Computed values

With r2SCAN+D4, we obtain for monoclinic ordered MgS0.25Se0.25Te0.5 (Pm) (ordering with Pm symmetry, 62% of pairs unlike) (remark: doubtful: it includes the strain energy of another functional's geometry) an energy relative to the Pm order with 46% unlike pairs of -22.29 meV/atom.
Calculations on Mg3Zn5O8 (Pm) (Pm order with 42% unlike pairs) with PBE0 (remark: doubtful: it includes the strain energy of another functional's geometry) yield an energy relative to the Pm order with 46% unlike pairs of 0.577 meV/atom.